Simulation summary

HfNb3O8 [R-3m], biaxial ε∥ = -2%, (0001) plane / MS-B86bl / calculated energy gap: 0.0 eV
Hg2Mg2SSe3 [R3m], uniaxial [1-100] strain of -0.75% / HSE06 / calculated energy gap: 0.9 eV
LiLa2RuO6 [C2/m], -3.6% biaxial strain in the (001) plane / HSE06 / calculated energy gap: 2.1 eV
W4SeTe7 [Pm] / r2SCAN+rVV10 / calculated energy gap: 0.9 eV
ordered Al0.625Ga0.375As [Pmm2] / r2SCAN / calculated energy gap: 1.5 eV
ζ-C3Ta4 [R-3m] / HSE06 / calculated energy gap: 0.0 eV
CoMgV2 [F-43m] / WC / calculated energy gap: 0.0 eV
CuCoSnSe4 [Imma], +3% biaxial strain in the (001) plane, other dimensions held / HSE06 / calculated energy gap: 0.8 eV
As2In3Sb [Immm], +3% biaxial strain parallel to (001), zero out-of-plane strain / HSE06 / calculated energy gap: 0.0 eV
sulfur [C2/c] / HSE06+D3 / calculated energy gap: 3.0 eV [lab value: S (orthorhombic, Fddd): band gap 2.6 eV]
SiSnTe3 [P-31m], biaxial ε∥ = +1.5%, (0001) plane / HSE06 / calculated energy gap: 0.0 eV
C6H7N3OS [P21/c], at 1 GPa / rVV10 / calculated energy gap: 2.1 eV
silver gallium selenide [Pmn21] / HSE06 / calculated energy gap: 0.0 eV [lab value: AgGaSe2 (chalcopyrite, I-42d): band gap 1.83 eV (300 K)]
RuFeP4 [P2/m] / B1WC / calculated energy gap: 1.3 eV
HfMo4Ta3 [P4/mmm] / r2SCAN / calculated energy gap: 0.0 eV
TiAg2Al4 [R-3m] / r2SCAN / calculated energy gap: 0.0 eV